Calculated properties

1. ZnPd₂Mg₈ (100) in C2/m, #12, half a plane of Zn termination above Mg: r2SCAN meta-GGA work function φ 3.5 eV
2. Sr2YNbO6 in P21/c, neutral O vacancy, site 4e at 0.18 0.02 0.27, O-rich: r2SCAN meta-GGA formation energy before relaxation 6.96 eV, ΔM_net 0.0 μ_B